{"formula": "SeS", "sg": "P1", "xc": "HSE06+D3", "lattice constant a [Å]": 4.604, "lattice constant b [Å]": 4.653, "lattice constant c [Å]": 9.235, "density [g/cm³]": 3.178, "mean distance to the nearest neighbour [Å]": 2.145, "shortest distance from Se to its first shell of neighbours [Å]": 2.198, "measured": "SeS (phase not stated): density = 3.2 g/cm³"}
{"formula": "Ir4NiCu", "sg": "P3m1", "xc": "LDA", "formation energy [eV/atom]": 0.1}
{"formula": "CoCu3", "sg": "Pm-3m", "xc": "HSE06", "lowest optical phonon at the zone centre (negative if imaginary) [cm⁻¹]": 168.3}
{"formula": "Rh6Pt", "sg": "C2/m", "xc": "OFR2", "remark": "doubtful: it includes the strain energy of another functional's geometry", "formation energy [eV/atom]": 0.0}
{"formula": "RbNa2P", "sg": "Pmmn", "xc": "SCAN+rVV10", "remark": "doubtful", "hole mass (harmonic mean over directions) [m_e]": 1.327}
{"formula": "CsCl-type RhFe", "case": "fixed RhGa cell", "xc": "WC", "density of states within about 0.2 eV of the Fermi level [states/eV per atom]": 1.091, "mean Fermi velocity [10⁵ m/s]": 2.924, "spin polarisation near the Fermi level [%]": -80.37, "largest spin moment on one atom [μB]": 3.203, "measured": "unstrained RhFe (CsCl type, Pm-3m): ordered moment = 3.17 μB (for Fe, ferromagnetic state above 320 K, near-equiatomic)"}
{"formula": "CoAu7", "sg": "Fm-3m", "xc": "r2SCAN", "remark": "not the ground state; without LO-TO splitting", "highest zone-center phonon frequency [cm-1]": 157}
{"formula": "HfTi3Ge4", "sg": "Pmmm", "xc": "r2SCAN", "volume [Å³/atom]": 17}